With r2SCAN + spin-orbit coupling, we obtain for Zn2TiO4 in Imma, #74 an intrinsic Seebeck coefficient at 900 K of -182 uV/K.
With r2SCAN + spin-orbit coupling, we obtain for TaTe4 in P4/mcc, #124 (remark: The undoped crystal's own electrons and holes change the coefficient by 10 μV/K or more up to 10²¹ per cm³ at 300 K, up to 10²¹ at 600 K and up to 10²¹ at 900 K, and the second set's often at heavier doping and lower temperature too. Those values, of which some even have their sign reversed, hang on the overlap, and on giving electrons and holes the same relaxation time. r2SCAN can close a real gap. HSE06 gives these bands no gap) a thermoelectric power of the undoped crystal parallel to the a axis at room temperature of -17 uV/K, a thermoelectric power of the undoped crystal parallel to the a axis at 600 K of -31 uV/K, a thermoelectric power of the undoped crystal parallel to the a axis at 900 K of -37 uV/K, an intrinsic Seebeck coefficient along the c axis at room temperature of 3 uV/K, an intrinsic Seebeck coefficient along the c axis at 600 K of 5 uV/K and an intrinsic Seebeck coefficient along the c axis at 900 K of 7 uV/K.